Calculated properties

We ran revPBE on Be2Se2Te3Zn3 in Cm, monoclinic and found that its reciprocal of the direction-averaged inverse hole effective mass is 0.288 m₀.
When a V_{Se}⁰ center (site 2 of 5) in Hg4Se5Zn in Cm, monoclinic (simulation box of 30 atoms) is calculated with WC, the calculated E_LUMO − E_HOMO is 0.000 eV.